Simulation summary

Task: estimate the B3LYP result for Li5NI2 (Immm).
Answer: calculated band gap 4.13 eV

Q: What does r²SCAN give for B20 MnSi (P213)?
A: The density of states within about 0.2 eV of the Fermi level is 0.275 states/eV per atom, the spin polarisation near the Fermi level is -48.30 % and the largest spin moment on one atom is 2.237 μB.
In experiments on it, the ordered moment is 0.4 μB (B20, for Mn, approximate, helical ordered state).

Q: What does GGA-PBEsol give for tetragonal NiHf4Ta5 (P4/mmm)?
A: The volume is 18.4 Å³ per atom.

Task: estimate the BEEF-vdW result for cubic AgScCs2H6 (Fm-3m) (remark: doubtful).
Answer: hole mass (harmonic mean over directions) 1.150 m_e

Q: What does GGA-PBEsol give for orthorhombic PtPd3CoCu5 (Pmm2)?
A: The net moment is 0.21 μB per atom.

Q: What does MACE-MPA-0 (machine-learned potential) give for tetragonal Cu3CoSc4 (P4/mmm) (biaxially strained by -2.4% in the (001) plane)?
A: The energy relative to the unstrained cell is 9.012 meV/atom and the mean in-plane stress, positive in tension is -3.586 GPa.

Q: What does EAM (force field) give for hexagonal NiPtFe4 (P6/mmm) (biaxially strained by +2% in the (0001) plane)?
A: The energy relative to the unstrained cell is 11.59 meV/atom and the mean in-plane stress, positive in tension is 7.622 GPa.

Task: estimate the WC result for wurtzite BeO (P63mc) (-1.2% uniaxial strain along [1-100]).
Answer: calculated smallest direct gap 7.630 eV
Experimentally, unstrained BeO (P63mc) has a band gap of 10.59 eV (ground-state structure, not zinc-blende; at Γ).